ScIn3 [I4/mmm] (same cell size and shape as YIn3) was studied in DFT (r2SCAN), where its resistivity times mean free path, ρλ (in the basal plane) equals 12.05 10⁻¹⁶ Ω m² and its resistivity times mean free path, ρλ (along c) equals 10.00 10⁻¹⁶ Ω m². Within hybrid DFT (HSE06), Y2InN [R-3m] is found to have a density of states within about 0.2 eV of the Fermi level of 0.417 states/eV per atom and a mean Fermi velocity of 5.911 10⁵ m/s. Cs2AgCl [R3m] was studied in DFT-PBEsol, where its hole mass (harmonic mean over directions) equals 1.919 m_e, its shear modulus (Hill average) equals 4.00 GPa, its Young's modulus (Hill average) equals 10.59 GPa, its elastic constant C11 equals 12.74 GPa and its elastic constant C12 equals 7.80 GPa. SrCaSc4O8 [F-43m] was studied in r²SCAN+D3(BJ)-ATM (remark: without LO-TO splitting), where its top optical phonon equals 653 cm⁻¹. Within DFT-PBEsol, GaAl4As3Bi2 [R3m] is found to have an elastic constant C44 of 25.87 GPa, a Poisson's ratio (Hill average) of 0.284, a longitudinal speed of sound in a polycrystal of 4.262 km/s, a transverse speed of sound in a polycrystal of 2.342 km/s and an elastic Debye temperature of 261.8 K. Within DFT (r2SCAN), ZnCd2HgSe4 [Pmm2] is found to have a lowest optical phonon at the zone centre (negative if imaginary) of 23.78 cm⁻¹, a mean lattice thermal conductivity at 300 K of 1.654 W/(m K) and a mean lattice thermal conductivity at 300 K with a single isotope of each element of 1.668 W/(m K). VAg3Au [Cmcm] was studied in AM05 (remark: not the ground state; doubtful: it includes the strain energy of another functional's geometry), where its energy of mixing from VAu4 and VAg4 in the I4/mmm structure equals 22.18 meV/atom. Within vdW-DF2, SnGeSi [P-1] is found to have a theoretical band gap of 0.00 eV. Within SevenNet-0 (machine-learned potential), Hg5S4Te [I-4m2] is found to have a lowest optical phonon at the zone centre (negative if imaginary) of 10.42 cm⁻¹. Within MACE-MPA-0 (machine-learned potential), ZrCo2P2 [I4/mmm] is found to have an energy of formation of -0.91 eV per atom. Within DFT-PBEsol, Ag2NiO2 [R-3m] (remark: without LO-TO splitting) is found to have a top optical phonon of 489 cm⁻¹. Within hybrid DFT (HSE06), Cs2KBr3 [P-3m1] is found to have a theoretical band gap of 5.40 eV. Within DFT-PBEsol, Mo3WO12 [P1] is found to have an energy of formation of -2.03 eV per atom. Nb2MoAlC2 [P6_3mc] was studied in hybrid DFT (HSE06) (remark: doubtful: it includes the strain energy of another functional's geometry), where its energy of formation equals -0.53 eV per atom. OsAlO4 [P21/c] was studied in hybrid DFT (HSE06), where its largest spin moment on one atom equals 0.568 μB. Within DFT-PBEsol, titanium disulfide [P4_2/mnm] (remark: without LO-TO splitting) is found to have a top optical phonon of 403 cm⁻¹. Within DFT-PBEsol, MgGa2Se3Te [P1] (uniaxially strained by +1.5% along [010]) is found to have a lowest optical phonon at the zone centre (negative if imaginary) of 65.11 cm⁻¹, a mean electronic relative permittivity of 7.450 and a long-wavelength refractive index (mean over directions) of 2.729. BaSrZr2O6 [Imm2] (on the lattice of BaSrPb2O6) was studied in DFT-PBEsol, where its lowest optical phonon at the zone centre (negative if imaginary) equals -45.87 cm⁻¹. Within DFT (r2SCAN), In3Al2Sb2As3 [R3m] (+1% uniaxial strain along [1-100]) is found to have a volume of 28.9 Å³ per atom. Within DFT (r2SCAN), Sn3Si11 [R3m] (remark: doubtful: the gap is so narrow that the bands may be inverted) is found to have a hole mass (harmonic mean over directions) of 0.183 m_e. Within DFT-PBEsol, SrSnWO6 [P312] (remark: without LO-TO splitting) is found to have a top optical phonon of 764 cm⁻¹. MgFeO4 [Pnc2] was studied in MACE-MPA-0 (machine-learned potential), where its lowest optical phonon at the zone centre (negative if imaginary) equals 115.6 cm⁻¹. Within hybrid DFT (HSE06), W6PbGe2P3 [Cmm2] is found to have a volume of 15.5 Å³ per atom. Within PET-OMAD-S (machine-learned potential), SrCuSn [P6_3/mmc] is found to have a bulk modulus of 42 GPa.